* a-SiO$_{2}$ (4.1 OH/nm²), reaction [C2H3O2]* + HfCp2Me2 → Me* + [C2H3O2]Hf(C5H5)2Me (HfCp2Me2 = bis(cyclopentadienyl)dimethylhafnium) at a full inhibitor layer of acetic acid (bound by AcOH + OH* → C2H3O2* + H2O; 3.4 per nm²), 1.45 nm² cell, gas at 10 Pa: transition-state theory on ωB97M-V//r2SCAN+rVV10 (remark: not checked against measurements; one patch of a glass that a learned potential made; the separated products may be too high; the slab has a lower form; with estimated vibrations) Arrhenius activation energy of desorption of the gaseous product (250 °C) 0.79 eV, log10 of the rate constant of desorption of the gaseous product in s⁻¹ (250 °C) 11.4
* 4H-SiC (P63mc), interstitial F, 4H polytype, charge -1, no free-carrier scattering, 1e20 defects/cm³: PBEsol (partly with r2SCAN force constants) + T-matrix and Boltzmann transport (remark: the same calculation in r2SCAN missed its lab check on dopants that give free carriers; the defect's scattering is probably a little low; from a small supercell, whose images affect the defect strongly) mean phonon-defect scattering rate from the force-constant change alone (2 THz) 0.11 ns⁻¹, mean phonon-defect scattering rate from the force-constant change alone (3 THz) 0.53 ns⁻¹, mean phonon-defect scattering rate from the force-constant change alone (4 THz) 1.6 ns⁻¹, mean phonon-defect scattering rate from the force-constant change alone (6 THz) 7.6 ns⁻¹, mean phonon-defect scattering rate from the force-constant change alone (8 THz) 28 ns⁻¹, mean phonon-defect scattering rate from the force-constant change alone (12 THz) 26 ns⁻¹
* Mo-doped polar orthorhombic (Pca2_1) ZrO$_{2}$ with Mo on 12.5% of the cation sites and compensating vacancies on 6.25% of the cation sites, stress-free, one quasi-random Zr26Mo4O64 cell: r2SCAN+rVV10 mean Born effective charge of Mo 6.06 e, mean Born effective charge of Zr 5.46 e, mean Born effective charge of O -2.60 e
* solid Sn(OCH2tBu)2, molecules joined by long bonds, space group P1, 2 formula units per primitive cell: r2SCAN+rVV10//rev-vdW-DF2 (remark: the same calculation in rev-vdW-DF2 missed its lab check on differences between like compounds; melting and decomposition are ignored; the molecule's bonding changes as it leaves the crystal) log10 of the vapor pressure in Pa (25 °C) -13.2, log10 of the vapor pressure in Pa (225 °C) -0.6, log10 of the vapor pressure in Pa (275 °C) 1.1, log10 of the vapor pressure in Pa (325 °C) 2.5, sublimation temperature at a vapor pressure of 1 Torr 585 K
* N on O's site in amorphous In-Ga-Zn oxide (In:Ga:Zn = 1:4:1), at an O site originally bonded to Ga at 1.82 Å, Ga at 2.03 Å, Ga at 2.18 Å, In at 2.34 Å, Fermi level at the conduction band minimum, against ½N2 and ½O2: DD-PBE0 (remark: a learned potential made the glass; not checked against measurements, and a related check on crystals missed; a single hole may be bound too weakly; one site in one model) formation energy (charge 0) 4.81 eV
* gaseous MoCp(CO)3, name: tricarbonyl(cyclopentadienyl)molybdenum: PBE0-D3(BJ)//ωB97X-D3(BJ) vertical ionization energy 7.77 eV, adiabatic ionization energy 7.36 eV
* Si(CH3)3(OCH(CH2N(CH3)2)(CH3)) adsorbed on Ni(111): r2SCAN+rVV10//rev-vdW-DF2 (remark: the same calculation in rev-vdW-DF2 missed its lab check on binding energies) harmonic free energy of adsorption at 10 Pa (200 °C) -0.25 eV, harmonic free energy of adsorption at 10 Pa (300 °C) 0.05 eV, harmonic free energy of adsorption at 10 Pa (400 °C) 0.36 eV
* gas-phase reaction MoCl5 + cyclo[OSiH2OSiH2] → Mo(OSiH2OSiH2Cl)Cl4, second reactant: a molecular model of a siloxane ring of two Si; surface modeled: silica: transition-state theory with Eckart tunneling on PBE0-D3(BJ)//ωB97X-D3(BJ) (remark: not checked against measurements; overstated, as the saddle lies below the reactants) log10 of the rate constant in cm³ molecule⁻¹ s⁻¹ (100 °C, high-pressure limit) -9.9, log10 of the rate constant in cm³ molecule⁻¹ s⁻¹ (200 °C, high-pressure limit) -10.8, log10 of the rate constant in cm³ molecule⁻¹ s⁻¹ (300 °C, high-pressure limit) -11.5, log10 of the rate constant in cm³ molecule⁻¹ s⁻¹ (400 °C, high-pressure limit) -11.9
* CH$_{2}$CNCH$_{2}$* on Cu(111): rev-vdW-DF2 shortest bond from adsorbate C to surface Cu 1.99 Å, shortest bond from adsorbate N to surface Cu 1.98 Å, longest C-H bond length within the adsorbate 1.10 Å, C-C bond length within the adsorbate 1.38 Å, longest C-N bond length within the adsorbate 1.41 Å
* C$_{2}$H$_{2}$ on Al-terminated θ-CuAl$_{2}$(001): rev-vdW-DF2 zero-point energy change on adsorption 0.07 eV, net Bader charge on the adsorbate -1.79 e, work function change on adsorption (one adsorbate per 1.46 nm²) -0.09 eV, highest harmonic wavenumber of the adsorbate 2953 cm-1
* gaseous SiI4⁺, doublet, rearranged, cation of: silicon tetraiodide: ωB97X-D3(BJ) Hirshfeld charge on the Si atom 0.19 e, least positive Hirshfeld charge on one I atom 0.13 e, most positive Hirshfeld charge on one I atom 0.28 e, Hirshfeld spin population on the Si atom 0.01, lowest Hirshfeld spin population on one I atom 0.00, highest Hirshfeld spin population on one I atom 0.50
* HfO$_{2}$:Ce in the polar orthorhombic phase at 12.5% cation substitution, the dopants filling adjacent (010) cation planes in turn, stress-free, Hf28Ce4O64 cell, single domain, axis 1 the long one and 3 along the polarization as counted from fluorite: r2SCAN+rVV10 (remark: not checked against measurements) elastic constant C44 88 GPa, elastic constant C55 89 GPa, elastic constant C66 123 GPa
* a-HfO$_{2}$ (6.7 OH/nm²), MoCl5 adsorbed on a full inhibitor layer of butylphosphonic acid (bound by BuPO3H2 + OH* → PC4H10O3* + H2O; 3.3 per nm²), less one molecule per cell,, 1.19 nm² cell, gas at 10 Pa: transition-state theory on HSE06-D3(BJ)//r2SCAN+rVV10 (remark: not checked against measurements; one patch of a glass that a learned potential made; with estimated vibrations) log10 of the equilibrium fractional coverage by the intact molecule, ignoring reactions (400 °C) -4.0
* Cl-atom loss on electron ionization of gaseous ReOCl$_{3}$ (products: ReOCl$_{2}$⁺ + Cl + 2 e⁻): CCSD(T)//ωB97X-D3(BJ) (remark: not checked against measurements; some of this molecule's thresholds have a large triples correction; a ground state's spin is unsure) thermochemical threshold energy at 0 K 12.07 eV
* reaction 2 Ru(acac)3(g) + 15 H2(g) + 3 SiH4(g) → Ru2Si3(s) + 15 C2H4(g) + 12 H2O(g), acac: acetylacetonate: ωB97M(2) with measured sublimation enthalpies and rev-vdW-DF2's formation energy of the solid (remark: the same calculation in ωB97M-V missed its lab check) reaction enthalpy at 298 K -2.74 eV
* gaseous Mo(iPr-amd)3, iPr-amd: N,N'-diisopropylacetamidinato: PBE0-D3(BJ) energy of the broken-symmetry doublet relative to the quartet 85.7 kJ/mol
* one Ti atom on free-standing monolayer 1H-MoS2 with one Mo vacancy: RPBE on r2SCAN+rVV10 geometries (remark: the same calculation in r2SCAN+rVV10 missed its lab check) binding energy (at its deepest site, against the free atom, positive if bound) 11.70 eV, energy relative to an adatom on the pristine sheet (at its deepest site) -9.62 eV
* (001)-oriented polar orthorhombic ZrO$_{2}$ (space group Pca2_1) between short-circuited (110)-oriented tungsten electrodes, 8 cation planes thick, bcc W strained to fit the film, abrupt single-domain model, polarization counted from cubic fluorite, at the interface that the polarization points away from: r2SCAN+rVV10 (remark: not checked against measurements) distance from the film's outermost cations to the electrode's first plane 2.80 Å, buckling of the electrode's first plane 0.24 Å, Bader charge of the nearer half of the electrode 3.10 e/nm², mean Bader charge of the film's outermost O -1.25 e, greatest height of the film's O beyond its outermost cations 1.41 Å
* TiN (titanium(III) nitride) (#225), Ni impurity, rich limits set by the pure elements or spontaneous vacancies, ignoring other compounds: optB86b-vdW on r2SCAN geometries (remark: not checked against measurements) equilibrium activation energy of diffusion as an interstitial, from its most stable site (Ti-rich) 4.83 eV, equilibrium activation energy of diffusion as an interstitial, from its most stable site (N-rich) 5.90 eV
* gaseous C3F6⁻, doublet, anion of: hexafluoropropene: ωB97X-D3(BJ) least positive Hirshfeld charge on one F atom -0.16 e, most positive Hirshfeld charge on one F atom -0.11 e, least positive Hirshfeld charge on one C atom -0.23 e, most positive Hirshfeld charge on one C atom 0.14 e, lowest Hirshfeld spin population on one F atom 0.00, highest Hirshfeld spin population on one F atom 0.08
* fcc Rh(111) / Al-terminated θ-CuAl2(110) junction, listed from the bottom up, matched at 3:1 surface cells, strained by up to 2.6%, close-packed rows parallel: DFT (PBEsol) (remark: the same calculation in r2SCAN missed its lab check; an idealized interface) work of adhesion (between the lower Rh and the upper CuAl2) 3.92 J/m²
* amorphous phase of In-Ga-Zn-O with 4:2:3 cation stoichiometry, O atom (of a hydroxyl; neighbours Zn at 1.89 Å (which has 4 O), Zn at 1.93 Å (4 O); H at 0.977 Å; 0.98 Å from the defect) at interstitial H (charge +1; as a hydroxyl; nearest metals Zn at 2.4 Å, Zn at 2.5 Å, Zn at 2.6 Å, In at 2.8 Å and In at 3.6 Å), 1 eV broadening, energy scale calibrated to ZnO's measured peak: r2SCAN with half a core hole (remark: not checked against measurements; a learned potential made the glass; includes a lasting rearrangement of the glass) peak cross-section of the O K-edge absorption (1st of 2 peaks) 1.42 Mb, peak cross-section of the O K-edge absorption (2nd of 2 peaks) 0.66 Mb
* aqueous equilibrium [Sn(H2O)6]⁴⁺ + Cl⁻ ⇌ [SnCl(H2O)5]³⁺ + H2O: r2SCAN-D4/SMD//B3LYP-D4 with 12 explicit outer waters (remark: the same calculation in ωB97M-V/SMD missed its lab check; the method's mean absolute error on like measurements is 1.9 log units) log10 of the binding constant at 25 °C 4.5
* fluorinated wz-ZnO(10$\bar{1}$0), 11.9 F nm⁻², reaction Zn(OH)* + F* + H2O(g) → Zn(OH)2* + HF(g) at a top Zn atom (originally bonded to 4 F and 1 O), 1.34 nm² cell: ωB97M-V//r2SCAN+rVV10 (remark: not checked against measurements; the surface is metastable, as it has a lower form) reaction energy of the ligand's uptake 0.08 eV
* Al_N in the TiN(001)/m-HfO$_{2}$(010)/TiN(001) stack with 7.5 excess O per nm², in the electrode's outer plane at interface 1, at a site bonded to 5 Ti, 9.4×10¹³ per cm²: HSE06 hybrid DFT (remark: one site in one model; the defect moves or rebonds away from this site; includes another atom's leaving its site) Bader charge of the Al atom 2.53 e
* hydroxylated monoclinic ZrO$_{2}$($\bar{1}$11) facet bearing 4.5 bridging OH groups per square nanometer, butylphosphonic acid adsorbed, 1.33 nm² cell: HSE06-D3(BJ)//r2SCAN+rVV10 (remark: not checked against measurements; includes a rearrangement of the surface) molecular adsorption energy (negative if bound) -2.69 eV
* clean (0001) surface of ruthenium, reaction Hf(MeCp)2Me(OMe) → C14H19HfO* + H* (by C-H scission; Hf(MeCp)2Me(OMe) = methoxo(methyl)bis(methylcyclopentadienyl)hafnium) at a full inhibitor layer of aniline (bound by aniline → C6H6N* + ½ H2; 1.9 per nm²), less one molecule per cell,, 1.57 nm² cell: rev-vdW-DF2//r2SCAN+rVV10 (remark: not checked against measurements; an unconfirmed saddle; other bonds change too) transition-state energy (relative to the separated reactants) -1.15 eV, activation barrier (from the adsorbed state) 0.25 eV, shift of the transition-state energy by the inhibitor (inhibited less uninhibited surface, each at its best site) 0.58 eV
* an O vacancy in amorphous InGaZnO4 of low density (4.75 g/cm³), 168-atom sample no. 1, Fermi level at the conduction band minimum, against ½O2: HSE06 (relaxed in HSE06) (remark: a learned potential made the glass; not checked against measurements) lowest formation energy plus long-range migration barrier (charge +2) 4.45 eV
* bare (0001)-oriented α-Al$_{2}$O$_{3}$ substrate, ordered monolayer of the phosphonic acid C8H19O3P (R-PO(OH)2 → RPO3H* + H*, R = octyl, H* on a surface anion), 5.11 molecules per nm², 1 per cell: rev-vdW-DF2 (remark: this kind of calculation missed its lab check; such changes were mostly too negative; protons moved, so the layer isn't quite the equation's product; includes a rearrangement of the surface) change in work function on coating (the step in the vacuum level, with no band bending) -0.22 eV
* β-Si3N4(0001) with 6.0 NH2 and 6.0 NH per nm², C atom (in C6H19HfN4; bonded to 3 H and N; one of 2 alike) of the adsorbed product of the step N-Hf(NEtMe)3* + N2H4 → N-Hf(NEtMe)2(NHNH2)* + HNEtMe (earlier: Hf(NEtMe)4 binds at N-H and loses NEtMe as HNEtMe), coverage 0.67 per nm²: HSE06 ΔSCF on r2SCAN+rVV10 geometries (remark: not checked against measurements; the product may have lower forms) core-level C 1s binding-energy shift (relative to C bonded to 3 H and N in gaseous Hf(NEtMe)4) -1.40 eV
* free film of brookite (Pbca) TiO2, with water at a chemical potential of -1.0 eV from a free molecule's energy at 0 K, from bulk and surface energies alone: PBEsol on r2SCAN+rVV10 geometries (remark: the same calculation in r2SCAN+rVV10 missed its lab check; probably wrong, as the bulk phases come out in the wrong order) thickness above which it is more stable than the rutile (P42/mnm) phase (at that phase's density) 2.4 nm
* Si$_{0.5}$Ge$_{0.5}$(100)-(2×1) with one H on each dimer atom, after exchanging 3.3 H per nm² for Cl, removal of one surface atom as SiCl(g), 1.23 nm² cell: rev-vdW-DF2//r2SCAN+rVV10 (remark: not checked against measurements; an upper bound; one random arrangement of the alloy) removal energy (at the easiest site found, with any ligands taken from the surface) 5.14 eV